Simulation summary

B2GP-PLYP-D3(BJ)//ωB97X-D3(BJ) gives the gas-phase dissociative electron attachment e⁻ + Nb(O)HEt2 → Nb(O)Et2⁻ (rearranged) + H (remark: not checked against measurements; a ground state's spin is unsure) a thermodynamic threshold energy at 0 K of 2.31 eV.
CCSD(T)//ωB97X-D3(BJ) predicts that the gas-phase dissociative ionization e⁻ + Ge(iPr)Cl3 → Ge(iPr)Cl2⁺ + Cl + 2 e⁻ (remark: not checked against measurements) has a thermodynamic threshold energy at 0 K of 11.50 eV.
ωB97M-V//ωB97X-D3(BJ) predicts that the gas-phase dissociative ionization e⁻ + SbMe2Ph → SbMe2⁺ + Ph + 2 e⁻ (remark: not checked against measurements) has a thermodynamic threshold energy at 0 K of 10.44 eV.
r2SCAN-D4//ωB97X-D3(BJ) gives the gas-phase ion-pair formation e⁻ + BPhCl2 → BPhCl⁺ + Cl⁻ + e⁻ (remark: not checked against measurements) a thermodynamic threshold energy at 0 K of 7.95 eV.
CCSD(T)//ωB97X-D3(BJ) gives the gas-phase ion-pair formation e⁻ + LaCl2(NEtMe) → LaCl2⁻ + NEtMe⁺ (rearranged) + e⁻ (remark: not checked against measurements) a thermodynamic threshold energy at 0 K of 7.64 eV.
CCSD(T)//ωB97X-D3(BJ) predicts that the gas-phase ion-pair formation e⁻ + C2F5CH2OH → CF3CF2CH2O⁺ (rearranged) + H⁻ + e⁻ (parent molecule: 2,2,3,3,3-pentafluoro-1-propanol) (remark: not checked against measurements) has a thermodynamic threshold energy at 0 K of 11.59 eV.
ωB97M-V//ωB97X-D3(BJ) gives the gas-phase dissociative electron attachment e⁻ + Mo(CO)5(SMe2) → Mo(CO)4(SMe2)⁻ + CO (remark: not checked against measurements) a thermodynamic threshold energy at 0 K of 0.35 eV.
PBE0-D3(BJ)//ωB97X-D3(BJ) gives the gas-phase dissociative ionization e⁻ + SePh2 → SePh⁺ + Ph + 2 e⁻ (remark: not checked against measurements) a thermodynamic threshold energy at 0 K of 11.15 eV.
ωB97M-V//ωB97X-D3(BJ) predicts that the gas-phase ion-pair formation e⁻ + SiMe2(NMe2) → SiMe2⁻ + NMe2⁺ (rearranged) + e⁻ (remark: not checked against measurements) has a thermodynamic threshold energy at 0 K of 8.20 eV.
B2GP-PLYP-D3(BJ)//ωB97X-D3(BJ) predicts that the gas-phase dissociative electron attachment e⁻ + Mo(CO)5(py) → Mo(CO)4(py)⁻ + CO (py: pyridine) (remark: not checked against measurements) has a thermodynamic threshold energy at 0 K of 0.48 eV.
r2SCAN-D4//ωB97X-D3(BJ) gives the gas-phase dissociative ionization e⁻ + MnCp(CO)2(OH2) → MnCp(CO)2⁺ + H2O + 2 e⁻ (remark: not checked against measurements; a ground state's spin is unsure) a thermodynamic threshold energy at 0 K of 7.84 eV.
B2GP-PLYP-D3(BJ)//ωB97X-D3(BJ) predicts that the gas-phase ion-pair formation e⁻ + Te(tBu)Cl → Te(tBu)⁺ + Cl⁻ + e⁻ (remark: not checked against measurements) has a thermodynamic threshold energy at 0 K of 7.07 eV.
B2GP-PLYP-D3(BJ)//ωB97X-D3(BJ) gives the gas-phase dissociative electron attachment e⁻ + Al(OH)(Me-amd)2 → Al(OH)(Me-amd)⁻ + Me-amd (Me-amd: N,N'-dimethylacetamidinato) (remark: not checked against measurements) a thermodynamic threshold energy at 0 K of 4.45 eV.
CCSD(T)//ωB97X-D3(BJ) predicts that the gas-phase dissociative electron attachment e⁻ + Sn(NHMe)(NEtMe) → Sn(NEtMe)⁻ + NHMe (remark: not checked against measurements) has a thermodynamic threshold energy at 0 K of 2.27 eV.
ωB97M-V//ωB97X-D3(BJ) gives the gas-phase ion-pair formation e⁻ + Co(CO)2(NO)(NMe3) → Co(CO)(NO)(NMe3)⁻ + CO⁺ + e⁻ (remark: not checked against measurements; spin-contaminated) a thermodynamic threshold energy at 0 K of 14.86 eV.
CCSD(T)//ωB97X-D3(BJ) predicts that the gas-phase dissociative electron attachment e⁻ + Y(NH2)(OEt)2 → Y(NH2)(OEt) + OEt⁻ (remark: not checked against measurements) has a thermodynamic threshold energy at 0 K of 3.25 eV.